DFT results

TaNbV2O10 [Pm], N substituting for O (site 10 of 10), 5% N
functional: DFT-r2SCAN
a-axis lattice constant: 3.947 Å
unit cell dimension b: 3.737 Å
cell length c: 12.38 Å
average distance from the dopant site to its nearest neighbor: 1.668 Å
volume change per atom: 0.207 %

WB [C2/c], neutral O interstitial, 32-atom cell
functional: DFT-r2SCAN
D(E) averaged from about 0.4 eV below to about 0.4 eV above EF: 0.285 states/eV per atom

Ti [Fm-3m], neutral H interstitial, 36-atom cell
functional: DFT-PBEsol
largest host-atom relaxation distance: 0.039 Å

Cd3SSeTe [P3m1], neutral S vacancy, 24-atom cell, from the pure elements
functional: DFT-PBEsol
formation energy: 2.72 eV

Li₄SiGeO₆ [Cm, no. 8]
functional: DFT-PBEsol
hole eff. mass (directional harmonic avg.): 2.568 mₑ
arithmetic mean of the Voigt and Reuss shear moduli: 45.15 GPa
Young's modulus E in the Hill approximation: 113.2 GPa
max. Γ phonon freq. (computed cell): 1001 cm^-1
ΔH_mix relative to Li₂GeO₃ (Cmc21) and Li₂SiO₃ (Cmc21): 2.343 meV atom⁻¹
VRH Poisson's ratio: 0.254

TaW₃ [R-3m, no. 166]
functional: EAM (force field)
minimum optical phonon frequency ω_min at the Γ point (imaginary modes negative): 103.5 cm^-1

B1 magnesium sulfide, P(S) center, 1 of 27 replaced
functional: DFT-r2SCAN
a-axis lattice constant: 5.210 Å
average of the 6 shortest interatomic distances from the doping site: 2.621 Å
volume change per atom: 0.384 %

La2CdSnO6 [P21/c], (001) surface, 9.0 Å film
functional: PBE0@PBE
electron affinity χ: 2.96 eV